{"compound": "ordered In0.5Al0.5P", "space_group": "P-4m2, no. 115", "system": "-1% [001] uniaxial strain", "method": "SevenNet-0 (machine-learned potential)", "elastic strain energy [meV atom⁻¹]": 0.473, "stress along the uniaxial loading direction (positive for tension) [GPa]": -0.643}